First-principles data

an O vacancy with 2 N in place of 2 O beside it near the interface of amorphous Al2O3 on β-Ga2O3(-201) (1.1 Å into the amorphous Al2O3 from interface 1) was studied in r2SCAN meta-GGA (remark: one site in one model; one charge is only metastable; the defect moves or rebonds away from this site; includes a wider rearrangement of the stack; the same calculation in HSE06 missed its lab check), where its transition level above valence band of β-Ga2O3 (0/-1) equals 4.89 eV and its transition level above valence band of β-Ga2O3 (0/-2) equals 4.38 eV.